First-principles data

formula & symmetry & case & expt. & method & theoretical E_gap [eV] \\
\hline
B1 LiCl & - & at 6 GPa & LiCl (rock-salt, Fm-3m) at ambient pressure: band gap = 9.5 eV (approximate) & r²SCAN & 7.75 \\
WMoN2 & P-6m2, no. 187 & cell parameters taken from TiMoN2 & - & PBE & 0.00 \\
Ti3MoAl2N2 & P3m1, no. 156 & - & - & PBEsol & 0.00 \\
ZrO2 & P42/nmc, no. 137 & +3% (001) biaxial strain, out-of-plane dimension fixed & unstrained ZrO2 (tetragonal, P42/nmc): band gap = 5.8 eV & PBEsol & 3.47 \\
fluorite CdF2 & Fm-3m, no. 225 & [001] axis strained by -3%, remaining dimensions unchanged & unstrained CdF2 (Fm-3m): band gap = 8.0 eV (approximate value) & r²SCAN+rVV10 & 3.78 \\
hcp Cd & P63/mmc & at 3 GPa & Cd (P63/mmc) at ambient pressure: band gap = 0 eV (a metal, no gap) & MS2 & 0.00 \\
α-AlF3 & R-3c, no. 167 & at 10 GPa & AlF3 (R-3c) at ambient pressure: band gap = 11.0 eV (approximate value) & rev-vdW-DF2 & 8.61 \\
YAlN2 & P3m1 & +3% biaxial strain in the (0001) plane & - & PBEsol & 1.62 \\
Ge3Si & P-4m2, no. 115 & - & - & vdW-DF-cx & 0.15 \\
LaAgAl2 & P4/nmm, no. 129 & - & - & PBEsol & 0.00 \\
LuAsO4 & I41/amd & on the lattice of LuVO4 & - & PBEsol & 3.64 \\
wurtzite SiGe & - & - & Si0.5Ge0.5 (alloy, amorphous): optical gap = 1.43 eV (film, hydrogenated a-Si,Ge:H, about 50 at.% Ge, magnetron sputtered, Tauc plot) & PBE & 0.45 \\